With r2SCAN+rVV10, we obtain for CdGa₂HfN₄ in #160 a density ρ of 8.13 g/cm3 and an E_coh of 5.01 eV/atom.
With r2SCAN, we obtain for Li₇BaZn₄ in #164 a density ρ of 3.07 g/cm3, an E_coh of 1.67 eV/atom and a Fermi-level density of states of 0.423 per eV per atom.
Calculations on Sr₂CuNS in #123 with r2SCAN yield a density ρ of 4.65 g/cm3, a formation energy ΔEcp relative to the most competing phases of 119 meV per atom and an E_coh of 4.24 eV/atom.
With r2SCAN+rVV10, we obtain for LaBiTa2O8 in C2 a density ρ of 8.73 g/cm3 and an E_coh of 6.83 eV/atom.
With r2SCAN, we obtain for Sc₄Pd₃Si₅ in #6 a density ρ of 5.41 g/cm3, an E_coh of 5.20 eV/atom and a Fermi-level density of states of 0.544 per eV per atom.
Calculations on Na5CaO2 in R-3m with r2SCAN yield a density ρ of 1.59 g/cm3, a formation energy ΔEcp relative to the most competing phases of 108 meV per atom, an E_coh of 2.85 eV/atom and a Fermi-level density of states of 0.25 per eV per atom.
With r2SCAN, we obtain for Zn7Ga2H2Te9 in Amm2 a density ρ of 5.22 g/cm3, a formation energy ΔEcp relative to the most competing phases of 37 meV per atom and an E_coh of 2.50 eV/atom.
With r2SCAN, we obtain for SrMgZn₄P₄ in #164 a density ρ of 4.38 g/cm3, a formation energy ΔEcp relative to the most competing phases of 8 meV per atom and an E_coh of 2.95 eV/atom.
Calculations on Ni₃Al₄ in #123 with r2SCAN yield a density ρ of 5.15 g/cm3, a formation energy ΔEcp relative to the most competing phases of 73 meV per atom, an E_coh of 4.63 eV/atom and a Fermi-level density of states of 0.41 per eV per atom.
Calculations on Li₂NiN in #191 with r2SCAN+rVV10 yield a density ρ of 3.40 g/cm3, a formation energy ΔEcp relative to the most competing phases of 15 meV per atom, an E_coh of 3.62 eV/atom and a Fermi-level density of states of 0.31 per eV per atom.
In the lab, VBe12 (I4/mmm) shows a density of 2.35 g/cm³ (specific gravity). With r2SCAN, we obtain for VBe₁₂ in #139 a density ρ of 2.45 g/cm3, a formation energy ΔEcp relative to the most competing phases of -13 meV per atom, an E_coh of 3.98 eV/atom and a Fermi-level density of states of 0.14 per eV per atom.
With r2SCAN, we obtain for Ba₃Pd₂ in #166 a density ρ of 4.97 g/cm3, a formation energy ΔEcp relative to the most competing phases of 43 meV per atom, an E_coh of 3.33 eV/atom and a Fermi-level density of states of 0.39 per eV per atom.
With r2SCAN, we obtain for Li₄SrP₂ in #166 a density ρ of 2.36 g/cm3, a formation energy ΔEcp relative to the most competing phases of -13 meV per atom and an E_coh of 3.09 eV/atom.
Calculations on SrIr₂As₂ in #139 with r2SCAN+rVV10 yield a density ρ of 10.38 g/cm3, a formation energy ΔEcp relative to the most competing phases of 19 meV per atom, an E_coh of 5.34 eV/atom and a Fermi-level density of states of 0.40 per eV per atom.
Calculations on RbBr₂Cl in #160 with r2SCAN+rVV10 yield a density ρ of 3.72 g/cm3, a formation energy ΔEcp relative to the most competing phases of 40 meV per atom and an E_coh of 2.43 eV/atom.
With r2SCAN+rVV10, we obtain for Sr₂YH₇ in #71 a density ρ of 3.51 g/cm3 and an E_coh of 3.12 eV/atom.
Experiment gives BiSI (paraelectric phase I, Pnma) a density of 6.75 g/cm³ (X-ray density). With rev-vdW-DF2, we obtain for BiSI in P4/nmm a density ρ of 6.17 g/cm3.
In the lab, CsBa2GeS4Cl (monoclinic) shows a density of 4.077 g/cm³ (calculated from X-ray cell). Calculations on CsBa₂GeS₄Cl in #14 with r2SCAN+rVV10 yield a density ρ of 4.10 g/cm3, a formation energy ΔEcp relative to the most competing phases of -14 meV per atom and an E_coh of 4.43 eV/atom.
With r2SCAN, we obtain for L12 Ni₃Ge a density ρ of 9.37 g/cm3, a formation energy ΔEcp relative to the most competing phases of -38 meV per atom, an E_coh of 4.70 eV/atom and a Fermi-level density of states of 0.53 per eV per atom.
In experiments on CaAl2O4 (P21/c), the density is 2.98 g/cm³ (printed as relative density). Calculations on CaAl₂O₄-II with r2SCAN yield a density ρ of 3.00 g/cm3, a formation energy ΔEcp relative to the most competing phases of 10 meV per atom and an E_coh of 6.26 eV/atom.
Calculations on BaZn2 in Fd-3m with r2SCAN+rVV10 yield a density ρ of 6.06 g/cm3, an E_coh of 1.96 eV/atom and a Fermi-level density of states of 1.193 per eV per atom.
Calculations on ScTi₃As₂ in #107 with r2SCAN yield a density ρ of 5.56 g/cm3 and a Fermi-level density of states of 0.75 per eV per atom.
Calculations on CaCuO₂ in #123 with r2SCAN yield a density ρ of 4.83 g/cm3, a formation energy ΔEcp relative to the most competing phases of -11 meV per atom and a Fermi-level density of states of 0.03 per eV per atom.
Calculations on CsNbWO₆ in #19 with r2SCAN yield a density ρ of 5.93 g/cm3, a formation energy ΔEcp relative to the most competing phases of -32 meV per atom and an E_coh of 6.22 eV/atom.